Calculated properties

r²SCAN molecular dynamics gives the recoil ejection of Cl from the surface of Cl-terminated Si(111) (one Cl per surface Si atom) (kick 25° from the outward normal at a random open azimuth to the Cl atom, which has 1 Cl-Si bond to the surface and is outermost, 1.15 nm² cell at 0 K, one trajectory after a recoil of 5.496 eV) a force on Cl at 11.62 fs (positive back toward the surface) of 2.79 eV/Å, a force on Cl at 23.69 fs (positive back toward the surface) of 2.23 eV/Å, a force on Cl at 41.23 fs (positive back toward the surface) of 1.51 eV/Å, a force on Cl at 63.87 fs (positive back toward the surface) of 0.41 eV/Å, a force on Cl at 89.97 fs (positive back toward the surface) of 0.12 eV/Å and a force on Cl at 117.18 fs (positive back toward the surface) of 0.07 eV/Å.